monoclinic HfO2(001) (aminated, bridging NH2: 3.8 nm⁻², bridging OH: 3.8 nm⁻²), reaction N-H* + Ru(tmm)(CO)3 → N-Ru(CO)3(tmm·H)* (Ru(tmm)(CO)3 = tricarbonyl(trimethylenemethane)ruthenium), 1.06 nm² cell
functional: optB88-vdW//r2SCAN+rVV10
remark: r2SCAN+rVV10 missed its lab check on barriers; a lower, reacted state exists; the slab has a lower form
ΔE‡ (from the adsorbed state): 1.59 eV

pristine (100) surface of TiN, reaction [C6H5N]H* + AlH3(NMe3) → [C6H5N]AlH2(NMe3)* + H2 (AlH3(NMe3) = trihydrido(trimethylamine)aluminium) at a full inhibitor layer of aniline (bound by aniline → C6H6N* + ½ H2; 4.5 per nm²), 1.78 nm² cell
functional: r2SCAN+rVV10
remark: not checked against measurements; its electronic state is in doubt
ΔE‡ (from the adsorbed state): 2.12 eV